HfZrO4 (Pc, no. 7), Ta_{Hf}-V_{Hf} associate, polar orthorhombic phase, Hf and Zr in alternate (001) planes, charge -1, atom: Ta with 7 O at 1.95 to 2.19 Å, part of the defect; HSE06 ΔSCF on r²SCAN geometries (remark: such values missed their lab check, which had only other elements; the frozen core may make Ta's shifts 10 to 20% too large); Ta 4f core-level shift with respect to Ta_Hf in the +1 charge state -0.61 eV